DFT results

According to rev-vdW-DF2, the band of the bend of OH bonded to Si (the higher in wavenumber of 2 such; one mode per cell) at the reacting site after the step O-H* + SiMe3(OMe) → O-SiMe2(OMe)* + CH4 on α-cristobalite SiO2(101) with 4.9 single silanols per nm² (1.6 nm² cell) (remark: such values missed their lab check in r2SCAN+rVV10; the product may have lower forms) has a harmonic wavenumber of 1067 cm-1.